DFT results

Pt (platinum) in Fm-3m, vacancy-trapped iodine, I at a site neighboring 12 Pt; r²SCAN (remark: run without spin, though r2SCAN would give the crystal moments); I vibrational energy ħω (lowest of three modes, frozen host lattice): 8 meV; I LVM energy (middle of 3 modes, fixed host): 8 meV; highest vibrational mode energy ħω of I (host atoms fixed): 8 meV
RhSi (rhodium silicide) in Pnma, interstitial iodine diffusion, ground state I on a Si site with the Si kicked out, highest saddle point for migration along [010], I coordinated by 5 Rh and 4 Si, host Rh and Si displaced from lattice sites; r²SCAN; energy ħω of the lower of the two I modes transverse to the diffusion path (frozen lattice): 18 meV; higher vibrational energy ħω of I perpendicular to the migration path (host atoms fixed): 24 meV